Computed values

Q: What does r2SCAN give for Sr$_{2}$InCrO$_{5}$ [Ima2]?
A: The total magnetic moment per atom is 0.00 μB per atom.

Q: What does PW91 give for alpha-Fe?
A: The total magnetic moment per atom is 2.09 μB per atom.
When it is measured, the saturation moment per atom is 2.22 μB (from saturation magnetisation).

Q: What does LDA give for L10 MnGa [P4/mmm] (+1% biaxial strain in the (001) plane)?
A: The total magnetic moment per atom is 1.26 μB per atom.

Q: What does PW91 give for Co7PtPd6 [P4/mmm]?
A: The total magnetic moment per atom is 1.13 μB per atom.